electron-induced cleavage of a free In(OH)3 molecule into neutral In(OH)2, the OH⁺ fragment ion and 2 outgoing electrons by r2SCAN-D4//ωB97X-D3(BJ) (remark: not checked against measurements) => thermodynamic energy threshold E_thr at 0 K 16.31 eV